First-principles data

Calculations on the reaction OH(surface) + 1/2 Br2(g) → Br(surface) + 1/2 O2(g) + 1/2 H2(g) on rearranged form of amorphous Al2O3 with OH, after replacing 3.6 OH per nm² by Br (1.11 nm² cell) with r2SCAN+rVV10 (remark: not checked against measurements; a rebuilt layer, which a real surface needn't reach; one patch of a glass that a learned potential made) yield a mean differential reaction energy over the range from zero to this coverage of 1.81 eV. With ωB97X-D3(BJ), we obtain for gaseous YH(OEt)2⁻ (doublet, anion of: diethoxohydridoyttrium) an E_ZPE of 3.896 eV. Calculations on 1/6[11-2](111) slip in TiAl [P4/mmm] (normal strain of +3% across the plane (positive = tensile), σ⊥ held at the resulting value and its work included) with PBEsol on r2SCAN geometries (remark: not checked against measurements) yield an unstable stacking energy, atoms relaxed only perpendicular to the fault plane of 274 mJ/m² and a generalized stacking fault energy (GSFE) at the end of the slip path, relaxed only normal to the fault plane of 181 mJ/m². Calculations on SiGe (F-43m) with Al replacing 1.56% of the Ge atoms (3.7×10²⁰ cm⁻³) (long-range-ordered alloy, periodic impurities in the neutral charge state, lattice vectors from r2SCAN before doping, defect point group -43m) with r2SCAN (remark: not checked against measurements) yield a mean radius R1 of the first coordination shell of Al of 2.415 Å, a deviation of the aluminum position from the ideal site of 0.00 Å and a ⟨dNN⟩ of the replaced atom in the pure host of 2.402 Å. Calculations on the reaction TiI2* → TiI* + I* on Si/Ti-terminated C54-TiSi2(131) (axes a < b < c) with rev-vdW-DF2 yield a stretched Ti-I bond length in the TS geometry (bond breaking) of 4.04 Å, a modulus of the imaginary harmonic frequency of the transition structure on a rigid slab of 26 cm⁻¹, a q_ads(TS), net Bader charge of 0.03 e and a zero-point vibrational energy correction to the forward reaction barrier of -0.01 eV. Calculations on the gas-phase dissociation CuCl(PF3)⁺ → Cu(PF3) + Cl⁺ with ωB97M-V//ωB97X-D3(BJ) (remark: not checked against measurements; the double hybrid and the other functionals disagree) yield a fragmentation energy at 0 K of 8.07 eV. With binary-encounter-Bethe (BEB) theory on Hartree-Fock orbitals with an ωB97M-V threshold, we obtain for gaseous Ni(EtCp)2 (name: bis(ethylcyclopentadienyl)nickel) (remark: not checked against measurements; Hartree-Fock's electronic state may differ from DFT's) a maximum total electron ionization cross section σ_max of 34.0 Å² and an electron kinetic energy at the ionisation cross-section peak (E_peak) of 77 eV. With transition-state theory on optB88-vdW//r2SCAN+rVV10, we obtain for the reaction [C5H14NSi]* + RuCpEt(CO)2 → Et* + [C5H14NSi]Ru(C5H5)(CO)2* (RuCpEt(CO)2 = dicarbonyl(cyclopentadienyl)(ethyl)ruthenium) at a full inhibitor layer of (dimethylamino)trimethylsilane (bound by SiMe3(NMe2) → SiC5H14N* + ½ H2; 1.9 per nm²) on clean Ru(0001) (10 Pa gas pressure, 1.57 nm² cell) (remark: not checked against measurements; from a constrained structure, not a true saddle; with estimated vibrations) a decadic logarithm of the rate coefficient in s⁻¹ for reaction out of the adsorbed state at 250 °C of -17.9. With r2SCAN+rVV10, we obtain for the reaction Mo(C6H6)* + H2 → MoH(C6H6)* + H* (with that H on an atom that held the fragment, with further changes of bonds) on amorphous Si3N4 with 4.3 NH2 and 4.3 NH per nm², carrying the product of Mo(C6H6)2 → Mo(C6H6)* + C6H6 (1.16 nm² cell) (remark: not checked against measurements; a lower path may exist; its edge-sharing tetrahedra may be unusually reactive; one patch of a glass that a learned potential made; the precursor's own reaction is doubtful; the slab has a lower form) a saddle-point energy relative to the isolated reactants of 1.33 eV. With DLPNO-CCSD(T)/CBS//B3LYP-D4 plus ωB97M-V/SMD solvation, we obtain for the aqueous cleavage of the Al-N bond of Al(OH)2(H2O)-NHAl(OH)2(H2O) (a cluster model of AlN) by OH⁻ (3 further explicit waters, etchant at 1 mol/L, hydrolysis) (remark: this method missed its lab check; the change with temperature is unreliable; the metal has fewer neighbors than in many solids, so may react far more easily than its film; the metal may hold too few waters; ωB97M-V's barriers on metals are below measured ones; forms with a further bridge, which can be much lower, were left out) a base-10 logarithm of the per-bond Eyring rate in s⁻¹ at 80 °C and an etchant concentration of 1 mol L⁻¹ of 4.8. With HSE06-D3//r2SCAN+rVV10, we obtain for CH4 on chlorinated monoclinic HfO2(-111) with 2.3 terminal and 6.9 bridging Cl per nm² (molecular adsorption, coverage 0.76 nm⁻²) (remark: not checked against measurements) an adsorption energy, negative when adsorption is favourable of -0.19 eV. Calculations on gaseous Ni(CO)4 (name: tetracarbonylnickel) with ωB97X-D3(BJ) yield a Ni–C interatomic distance (central atom to ligand) of 1.836 Å, a C-Ni-C bond angle (min.) of 109 ° and a maximum C-Ni-C angle of 110 °. Calculations on CH3NH* → CH2NH* + H* on Rh(111) with RPBE//rev-vdW-DF2 (remark: not checked against measurements) yield a reaction energy with each species adsorbed separately of 0.04 eV. Calculations on D022-TiGa3 [I4/mmm] ((001) single crystal, in-plane transport perpendicular to [100], fully diffuse surface scattering (p = 0)) with r2SCAN + a Boltzmann size-effect model (remark: not checked against measurements; its bulk resistivity comes from a calculation that missed its lab check) yield an electrical resistivity as a 5 nm thin film at 295 K of 21.6 μΩ-cm, an electrical resistivity as a 10 nm thin film at 295 K of 16.7 μΩ-cm and an electrical resistivity as a 20 nm thin film at 295 K of 14.0 μΩ-cm. Calculations on the gas-phase reaction e + GaCl3(C2H4) → GaCl2(C2H4) + Cl⁺ + 2e with CCSD(T)//ωB97X-D3(BJ) (remark: not checked against measurements) yield an Eth (thermochemical, 0 K) of 17.05 eV. Calculations on a freestanding Hf0.5Zr0.5O2 membrane with (001) faces and 12 cation layers, derived from the polar oIII polymorph (Pca2_1) (polar axis along c, alternating Hf and Zr planes, 2 H2O adsorbed on each surface and 1 H⁺ transferred from the positive to the negative surface per 26 Å² cell) with r2SCAN+rVV10 (remark: not checked against measurements) yield a mean metal–OH distance for OH bonded to 2 metal atoms at the negative polar face of 2.19 Å, an average Bader charge of OH coordinated to 2 cations on the negatively polarized surface of -0.69 e, an average length of the bond from H2O to its 1 coordinating metal ion at the negative polar termination of 2.28 Å and a ⟨q_Bader⟩ for H2O coordinated by 1 cation on the negative polar face of -0.02 e.